| Crystal | Space group | System | Functional | Remark | Calculated E_g [eV] | experiment |
|---|---|---|---|---|---|---|
| InVO4-III | - | - | GW (G₀W₀@r²SCAN) | - | 5.27 | - |
| LiSrZrAu | F-43m | - | PBEsol | - | 0.00 | - |
| TiSiC2 | P63mc | external pressure of 20 GPa | PBEsol | - | 0.87 | - |
| Hf2VMoGa2 | P-4m2 | - | r2SCAN | - | 0.00 | - |
| LiCuInAlTe4 | I-4 | [110] axis strained uniaxially by +2% | vdW-DF3-opt2 | - | 1.08 | - |
| LaMnSbO6 | P312 | -1% biaxial strain in the (10-10) plane | PBEsol | - | 1.49 | - |
| Al4AsSb3 | P3m1 | - | LDA | - | 0.38 | - |
| KCuF2 | R-3m | - | DD-r²SCANH | - | 6.37 | - |
| Mg4ZnO5 | I4/m | +1.5% biaxial strain in the (100) plane | HSE06 | - | 5.06 | - |
| TiO2(B) | C2/m | [010] axis strained uniaxially by +0.5% | GFN1-xTB (tight binding) | - | 2.08 | TiO2 (TiO2 (B), C2/m): band gap = 3.0 eV (n-type) |
| TiSnPtSe6 | P3m1 | +1.2% biaxial strain in the (0001) plane | rev-vdW-DF2 | - | 0.00 | - |
| Hf3VC4 | Pm-3m | - | HSEsol | - | 0.00 | - |
| AgLiZnTe2 | P3m1 | - | HSE06 | - | 1.30 | - |
| AlGa3P2As2 | P3m1 | external pressure of 4 GPa | PBEsol+D3(BJ)+SOC | - | 0.88 | - |
| TiRh2Ni | P4/mmm | - | r²SCAN+rVV10 | - | 0.00 | - |
| FeNi2Cu | P4/mmm | - | PBEsol | - | 0.00 | - |
| Na3VS2Se2 | Fmm2 | - | HSE06 | - | 1.67 | - |
| Ba3SrTa2Se9 | P-3m1 | - | LDA | doubtful: the gap is so narrow that the bands may be crossed or inverted | 0.09 | - |
| LaScRhSi2 | I-4m2 | - | HSE06 | - | 0.00 | - |
| HfRhPtSi | I-4m2 | with the lattice vectors of HfRhPtAl | vdW-DF3-opt1 | - | 0.00 | - |
| Pb3MgS4 | R-3m | - | HSEsol+SOC | - | 0.39 | - |
| RbOsF6 | R-3m | - | mBJ | - | 3.74 | - |
| Cd4SrO5 | I4/m | - | TPSS | - | 0.38 | - |
| KInS2 | I-4m2 | - | LDA (VWN) | - | 1.27 | - |